First-principles data

| formula | symmetry | system | functional | remark | energy of substitution [eV] |
|---|---|---|---|---|---|
| orthorhombic Sc2InN3 | Immm, No. 71 | C_N (site 1 of 2), site fraction 1/15 | SevenNet-l3i5 (machine-learned potential) | - | 2.42 |
| CuPt-ordered In0.5Ga0.5As | R3m, No. 160 | Zn_In, site fraction 1/7 | GGA-PBE | doubtful: it includes the strain energy of another functional's geometry | 0.41 |
| B2 LiPd | - | Ag_Pd, site fraction 1/16 | GGA-PBEsol | - | 0.08 |
| Be3P2 | Ia-3 | Cu substituting for Be, 1 in 24 | r²SCAN | doubtful | 0.64 |
| Pb5Sn2S4Se3 | C2 | As substituting for S (site 1 of 4), 1 in 8 | PET-MAD-S 1.6 (machine-learned potential) | - | 1.08 |
| monoclinic Mg2MnSe3 | C2/m, No. 12 | Cl_Se (site 2 of 2), site fraction 1/18 | GGA-PBEsol | - | 0.36 |
| orthorhombic ordered Ba0.5Ca0.5Al4 | Cmmm, No. 65 | Cs_Ba, site fraction 1/4 | WC | doubtful: it includes the strain energy of another functional's geometry | 1.86 |
| monoclinic Pt2TiAl6 | C2/m, No. 12 | Zn_Al (4-fold site), site fraction 1/24 | PET-MAD-S 1.6 (machine-learned potential) | - | 0.85 |